| Crystal | Space group | System | Functional | Result |
|---|---|---|---|---|
| Cd1 Cl3 Rb1 | No. 194 | - | DFT-HSE06 | calculated smallest direct gap 4.921 eV |
| TiV2Ga3 | Cmmm | -2.4% uniaxial strain along [010] | DFT-PBEsol | volume 14 Å³/atom |
| La2 Ni2 Rh1 | No. 71 | - | PET-OMat-S (machine-learned potential) | VRH shear modulus G 17.93 GPa; modulus of elasticity (Hill average) 50.37 GPa; Poisson's ratio (Hill) 0.405; polycrystalline longitudinal elastic wave velocity v$_l$ 3.672 km/s; isotropic aggregate V$_S$ 1.466 km/s; Debye characteristic temperature from elastic data 182.7 K |
| CrPtS2 | R-3m | - | DFT-PBEsol | volume 14 Å³/atom |
| Ba2 Br1 H3 | No. 164 | - | SOGGA | lowest optical-branch frequency at the BZ center (negative for an imaginary mode) 72.62 cm^-1; one-third of the trace of the high-frequency dielectric tensor 4.705; direction-averaged n(0) 2.169; double refraction (n$_e$ − n$_o$) -0.135 |
| AgBSnO4 | I-4 | - | DFT-HSE06 | calculated smallest direct gap 2.880 eV |
| C1 Cu2 Ni6 | No. 225 | in the Ni$_6$Zn$_2$C lattice | HSEsol | calculated VBM–CBM gap 0.0 eV |
| Ag2TeI4 | I4/m | +0.8% biaxial strain in the (100) plane | r²SCAN+D3(BJ)-ATM | strain-induced change in total energy 0.464 meV/atom; average in-plane stress (tensile positive) 0.256 GPa |